Simulation summary

Compound	System	Theory	Remark	Adsorption energy before reaction (negative if bound) [eV]
SiO2(101) (α-cristobalite, 4.9 single silanols/nm²)	reaction O-W(NtBu)2(NMe2)* + H → O-W(NtBu)2(NMeCH2)* + H2 (hydrogen abstraction by a radical; following O-H* + W(NtBu)2(NMe2)2 → O-W(NtBu)2(NMe2)* + HNMe2; the grafted W is bonded to one O of the surface), 1.63 nm² cell	rev-vdW-DF2//r²SCAN+rVV10	not checked against measurements; no other adsorption site was searched	-0.08